1L MoS2 covered by amorphous SiO2, Si atom (bonded to 4 O at 1.58 to 1.80 Å; 2.7 Å from the defect's centre; 3.8 Å into the amorphous SiO2 from the interface) at an O vacancy (charge +2; 1.8 Å into the amorphous SiO2 from the interface) in a stack by HSE06 on HSE06+D3(BJ) geometries (remark: one small model of the interface; includes a wider rearrangement of the stack) -> IAO atomic charge of silicon in the electronic ground state 1.83 e
amorphous In-Ga-Zn oxide (In:Ga:Zn = 3:1:1), Zn atom (neighbours O at 1.93, 2.02 and 2.06 Å; H at 1.63 Å; nearest metal Zn at 3.20 Å; 1.63 Å from the defect) at an O vacancy holding one H (charge -1; as H on metal; the missing O was bonded to 2 In and 2 Zn; nearest metals Zn at 1.7 Å, In at 1.9 Å, Zn at 2.2 Å, In at 2.4 Å and Zn at 3.3 Å) by LAK on r²SCAN geometries (remark: such values missed their lab check; a learned potential made the glass; it may ionize in a larger cell; metals trap two of the electrons, and in HSE06 such forms are almost never as stable as charge +1) -> ⁶⁷Zn quadrupolar coupling constant C_Q -20.2 MHz, asymmetry parameter η of the electric field gradient tensor 0.36